DFT results

NiAs-type TiSb (P63/mmc)
functional: DFT (PBEsol)
remark: doubtful
average Fermi velocity: 1.934 10⁵ m/s

trigonal Mo1 Se8 Sn3 (#156)
functional: mTASK
remark: doubtful
DOS within ~0.4 eV of EF: 0.213 states/eV per atom

BaCd2P2 (P-3m1), +3% biaxial strain in the (11-20) plane
functional: DFT (PBEsol)
lowest ω_opt(Γ) (< 0 if imaginary): 62.65 cm⁻¹

tetragonal Ba1 Pt1 Si3 (#107)
functional: HSE06 hybrid DFT
remark: doubtful: differences from other cells or methods may come from unequal k-meshes, smearings or other settings; without LO-TO splitting
ω_max(Γ): 350 cm⁻¹